Simulation summary

With LDA, we obtain for Hg2SeTe (space group P3m1) (-1.2% uniaxial strain along [11-20]) (remark: doubtful: the gap is so narrow that the bands may be crossed or inverted) a calculated lowest direct band-gap energy E_dir of 0.043 eV.